{"compound": "Pt₃In₈Ga(111)", "space_group": "Pm3̄m, No. 221", "system": "thickness t = 3.7 Å", "method": "DFT (PBEsol)", "surface formation energy [J/m^2]": 0.8}
{"compound": "SrZn2In", "space_group": "R3m", "system": "(11-20) surface, 4.4 Å film", "method": "r2SCAN+SOC", "surface formation energy [J/m^2]": 0.8}
{"compound": "Ti₃Ni₂(110)", "space_group": "P4/mmm, No. 123", "system": "thickness t = 6.3 Å", "method": "AM05", "remark": "doubtful: it includes the strain energy of another functional's geometry", "surface formation energy [J/m^2]": 2.1}
{"compound": "LaRhGa(112̄0)", "space_group": "P6₃/mmc, No. 194", "system": "thickness t = 6.5 Å", "method": "DFT (PBEsol)", "remark": "doubtful: the cell's symmetry or starting geometry may have kept it from a lower structure", "surface formation energy [J/m^2]": 1.4}
{"compound": "Nb8Mo", "space_group": "I4/mmm", "system": "(110) surface, 13.8 Å film", "method": "PET-MAD-S 1.6 (machine-learned potential)", "surface formation energy [J/m^2]": 2.2}
{"compound": "Mg2RuH6", "space_group": "Fm-3m", "system": "(111) surface, 3.8 Å film", "method": "vdW-DF-C09", "remark": "doubtful: it includes the strain energy of another functional's geometry", "surface formation energy [J/m^2]": 0.7}
{"compound": "FePd3", "space_group": "I4/mmm", "system": "(100) surface, 3.8 Å film", "method": "BLYP", "remark": "doubtful: it includes the strain energy of another functional's geometry", "surface formation energy [J/m^2]": 1.1}
{"compound": "TiV₂WN₂(010)", "space_group": "Imm2, No. 44", "system": "thickness t = 4.2 Å", "method": "r2SCAN+SOC", "remark": "doubtful: it includes the strain energy of another functional's geometry", "surface formation energy [J/m^2]": 2.0}
{"compound": "PbFCl-type GdOCl(100)", "system": "thickness t = 7.8 Å", "method": "DFT (PBEsol)", "surface formation energy [J/m^2]": 0.8}
{"compound": "Au₄InSn₂(010)", "space_group": "Pbam, No. 55", "system": "thickness t = 10.4 Å", "method": "DFT-LDA", "remark": "doubtful: it includes the strain energy of another functional's geometry", "surface formation energy [J/m^2]": 1.0}
{"compound": "CaLaCuTe₃(010)", "space_group": "P2₁/m, No. 11", "system": "thickness t = 4.3 Å", "method": "DFT (PBEsol)", "surface formation energy [J/m^2]": 0.4}
{"compound": "Sc4FeGa", "space_group": "C2/c", "system": "(001) surface, 10.6 Å film", "method": "HSE06 hybrid DFT", "remark": "doubtful: it includes the strain energy of another functional's geometry", "surface formation energy [J/m^2]": 1.5}